Simulation summary

RPBE//r²SCAN+rVV10 run on clean InP(001)-2×4 with mixed dimers, reaction GeH4(g) → GeH3* + H* (dissociative adsorption; GeH3 goes to the In atom and H to the P atom) at the two atoms of one dimer (bare In and bare P), 2.77 nm² cell (remark: not checked against measurements) finished: adsorption energy before reaction (negative if bound) = 0.11 eV, reaction energy (from the separated reactants to the product) = -0.54 eV
ωB97M-V//r²SCAN+rVV10 with a CCSD(T) cluster correction run on diamond(100)-(2×1) surface whose dimer atoms each carry one H, etch step (*C)2(*CH)CH + H(g) → (*C)2CH2 + *CH• (H• breaking the C-C dimer bond), 1.01 nm² cell (remark: not checked against measurements; its electronic state is in doubt) finished: adsorption energy before reaction (negative if bound) = 0.02 eV
RPBE//r²SCAN+rVV10 run on m-ZrO₂(001), clean surface, etch step CHF3(g) → CF2 (near the surface, with no covalent bond to it) + F (on 2 Zr) + H (on 1 O) (CHF3 breaking its C-F bond), 1.07 nm² cell (remark: not checked against measurements; the surface is metastable, as it has a lower form) finished: adsorption energy before reaction (negative if bound) = 0.14 eV, reaction energy (from the separated reactants to the product) = 0.41 eV
RPBE//r²SCAN+rVV10 run on amorphous Al₂O₃ with an OH coverage of 7.2 nm⁻², etch step HCl(g) → Cl (held as an anion, near the surface but with no covalent bond to it) + H (on 1 OH), with the surface's O-H formed, and O-H parted (HCl splitting its H-Cl bond, starting over Al and O), 1.11 nm² cell (remark: not checked against measurements; one patch of a glass that a learned potential made; the surface is metastable, as it has a lower form) finished: adsorption energy before reaction (negative if bound) = -0.09 eV, reaction energy (from the separated reactants to the product) = -0.51 eV
RPBE//r²SCAN+rVV10 run on Si(110), with one H on each top Si atom, etch step (*Si)(*SiH)2SiH + Br2(g) → (*Si)(*SiH)2SiBr + HBr(g) (Br2 replacing H), 1.25 nm² cell (remark: not checked against measurements) finished: adsorption energy before reaction (negative if bound) = 0.03 eV, reaction energy (from the separated reactants to the separated products) = -1.52 eV
r²SCAN+rVV10 run on clean InAs(001) with the β2(2×4) reconstruction, reaction Ga(CH3)3(g) → Ga(CH3)2* + CH3* (dissociative adsorption) at the two atoms of one dimer (bare As and bare As), the dimer is a top one, 2.96 nm² cell (remark: not checked against measurements) finished: adsorption energy before reaction (negative if bound) = -0.71 eV, reaction energy (from the separated reactants to the product) = -1.33 eV
rev-vdW-DF2//r²SCAN+rVV10 run on H/InN(0001), reaction Ga(CH3)3(g) + H* → Ga(CH3)2* + CH4(g) (exchange with a surface group; the molecule's C atom bonds to the surface group's H atom, and the rest of the molecule stays on the surface) at a surface In atom, H on three top atoms in four, 1.30 nm² cell (remark: not checked against measurements) finished: adsorption energy before reaction (negative if bound) = -0.85 eV, reaction energy (from the separated reactants to the separated products) = -1.48 eV, reaction energy (from the separated reactants to the adsorbed products, before desorption) = -1.58 eV, desorption energy of the gaseous product = 0.10 eV
RPBE//r²SCAN+rVV10 run on β-Si3N4(0001) with 6.0 NH2 and 6.0 NH per nm², etch step (*N)2(*NH)Si(OH) + HCl(g) → (*N)2SiCl(OH)···*NH2 (HCl adding across the Si-N back bond (to *NH)), 1.50 nm² cell (remark: not checked against measurements; a proton is already shared or passed in the adsorbed state) finished: adsorption energy before reaction (negative if bound) = -0.41 eV
RPBE//r²SCAN+rVV10 run on amorphous Si₂N₂O surface bearing 1.7 NH₂ groups, 3.4 OH groups and 3.4 NH groups per square nanometer, etch step (*NH)2(*O)SiF + H2O(g) → (*NH)2SiF(OH) + *OH (H2O breaking the Si-O back bond), at the Si that starts bonded to F at 1.59, O at 1.64, N at 1.69 and N at 1.71 Å, whose 1.64 Å bond breaks, 1.18 nm² cell (remark: not checked against measurements; one patch of a glass that a learned potential made; one site of one small amorphous model; the surface is metastable, as it has a lower form) finished: adsorption energy before reaction (negative if bound) = -0.06 eV
rev-vdW-DF2//r²SCAN+rVV10 run on α-cristobalite SiO₂(101) slab with 4.9 single Si–OH groups per square nanometer of surface, reaction O-GaEt2* + H2O2 → O-GaEt(OOH)* + C2H6 (co-reactant's ligand exchange; following O-H* + GaEt3 → O-GaEt2* + C2H6; the grafted Ga is bonded to one O and one OH of the surface), 1.63 nm² cell (remark: not checked against measurements; includes a rearrangement of the surface) finished: adsorption energy before reaction (negative if bound) = -0.76 eV
RPBE//r²SCAN+rVV10 run on GaF3(01-12) at its fivefold site, ligand transfer F* + AlCl(CH3)2 → Cl* + AlF(CH3)2, which hands Cl to a top Ga atom (originally bonded to 5 F; already with 2 Cl in place of as many F), 2.01 nm² cell (remark: not checked against measurements) finished: adsorption energy before reaction (negative if bound) = -0.97 eV
ωB97M-V//r²SCAN+rVV10 run on hydroxylated monoclinic HfO₂(-111) surface with terminal and bridging OH densities of 2.3 and 2.3 nm⁻², respectively, reaction O-H* + Cu(hfac)2 → O-Cu(hfac)* + Hhfac (first ligand exchange), 1.31 nm² cell (remark: not checked against measurements; a bond of the adsorbed molecule has already changed) finished: adsorption energy before reaction (negative if bound) = -2.80 eV
RPBE//r²SCAN+rVV10 run on (2×1) Ge(100) with one hydrogen atom chemisorbed on each atom of the surface dimers, etch step (*Ge)2(*GeH)Ge• + PF5(g) → (*Ge)2(*GeH)GeF + PF4(g) (the dangling bond taking F from PF5), 1.28 nm² cell (remark: not checked against measurements; a state is metallic, and so sensitive to the k-mesh) finished: adsorption energy before reaction (negative if bound) = -0.05 eV
r²SCAN+rVV10 run on Si₀.₅Ge₀.₅(100)-2×1 with one H saturating the dangling bond of each dimer atom, etch step H2O2(g) → H2O (near the surface, with no covalent bond to it) + O (on the site's neighbour Si and a further Si), with the surface's Si-Si parted (the first reaction of H2O2 near the Ge-Si back bond of (*Ge)(*Si)(*SiH)GeH), near the site: one Si that starts bonded to Si at 2.34, Si at 2.36, Si at 2.39 and Ge at 2.40 Å, 1.22 nm² cell (remark: not checked against measurements; one random arrangement of the alloy) finished: adsorption energy before reaction (negative if bound) = -0.31 eV, reaction energy (from the separated reactants to the product) = -4.95 eV
r²SCAN+rVV10 run on bare TiN(100), reaction MeOH → OMe* + H* (dissociative adsorption), 1.16 nm² cell (remark: not checked against measurements; its electronic state is in doubt) finished: adsorption energy before reaction (negative if bound) = -0.84 eV, reaction energy (from the separated reactants to the product) = -0.80 eV, reaction energy (from the separated reactants to the product, at the best site found) = -1.29 eV
RPBE//r²SCAN+rVV10 run on LaF3(0001), ligand transfer F* + SnCl4 → Cl* + SnFCl3, which hands Cl to a top La atom (originally bonded to 9 F), 1.33 nm² cell (remark: not checked against measurements) finished: adsorption energy before reaction (negative if bound) = 0.22 eV, reaction energy (from the separated reactants to the separated products) = 0.36 eV, reaction energy (from the separated reactants to the adsorbed products, before desorption) = 0.62 eV, desorption energy of the gaseous product = -0.26 eV